Crystal, Symmetry, Case, Functional, Work function [eV]
Al2AuTi3(001) slab, Cmmm, "AuAl2-terminated, with 3 Ti beneath", r2SCAN, 4.57
π-phase Al9FeMg3Si5(10-11) slab, -, "Al-terminated, with Si beneath", r2SCAN, 4.17